First-principles data

1. BaSrZnAs₂ in #36: DFT-PBEsol reciprocal of the direction-averaged inverse hole effective mass 0.232 m_e, shear modulus (VRH average) 26.11 GPa, VRH Young's modulus 65.43 GPa, Poisson's ratio (Voigt–Reuss–Hill average) 0.253, isotropic aggregate VP 3.875 km/s